At the DFT (r2SCAN) level, BeIr₂Si (space group P4/mmm) shows a volume of 11.8 Å³ per atom.
According to r2SCAN+D4, the (001) surface of Ta5SeS (space group P4/nmm) has a surface energy of 0.21 J/m².
At the hybrid DFT (HSE06) level, MgLiTeBr (space group Pca2₁) shows a theoretical band gap of 3.74 eV.
According to DFT (r2SCAN), a (101)-oriented surface of GaMg₂Lu₃Ge₂O₁₂ (space group I4₁/acd) (remark: may be polar) has a surface energy of 1.72 J/m².
At the DFT (r2SCAN) level, a (001)-oriented surface of Ti₂YRbO₆ (space group P4/mmm) shows an ionization potential of 4.38 eV.
According to DFT (r2SCAN), BiAl₇Ni₁₀ (space group I4/mmm) has a density of 7.03 g/cm³, a cohesive energy of 4.62 eV/atom and a states at Fermi level of 0.443 per eV per atom.
According to hybrid DFT (HSE06), Ba₃Zn₂B₃O₉F (space group Pnma) has a theoretical band gap of 5.27 eV.
At the hybrid DFT (HSE06) level, BeZnTe₂ (space group Pna2₁) shows a formation energy of -0.55 eV per atom.
According to r2SCAN+rVV10, Ta3WS8 (space group Pma2) has a barrier to sliding of 0.18 meV/Å² and a barrier to sliding, at the harder gap if there are two of 0.18 meV/Å².
At the DFT (r2SCAN) level, α-quartz GeO₂ (space group P3₁21) shows a formation energy of -1.74 eV per atom. In the lab, GeO2 (P3121) shows a formation enthalpy of -551 kJ/mol (hexagonal, 298 K).
At the a search for surface states (r2SCAN+rVV10) level, Cd2Zn2TeSe3 (space group C2) (remark: may differ on a face or cut of like energy) shows a theoretical reach of empty surface states into the gap of 0.00 eV, a theoretical reach of filled surface states into the gap of 0.00 eV and a theoretical part of the gap that surface states fill of 0.00 eV.
At the DFT (PBEsol) level, FeB-type PtY shows a shear modulus of 38 GPa and a Young's modulus of 102 GPa.
According to r2SCAN+rVV10, the (151) surface of Na3SrBiO5 (space group C2/m) (against: water) has a semilocal ionisation energy of 5.07 eV and a semilocal electron affinity of 3.16 eV.
At the DFT (r2SCAN) level, AlPt₂Ba₂ (space group Immm) shows a theoretical band gap of 0.00 eV.
According to RPBE, a (110)-oriented surface of Ir₃Fe₁₃ (space group P4/mmm) has an adsorption energy of O by RPBE of -0.80 eV, an adsorption energy of N by RPBE of -0.90 eV and an adsorption energy of N less that of O by RPBE of -0.10 eV.
At the hybrid DFT (HSE06) level, TaAl₃Ba₃Si₂O₁₄ (space group P321) shows a net magnetic moment of 0.00 μB per atom.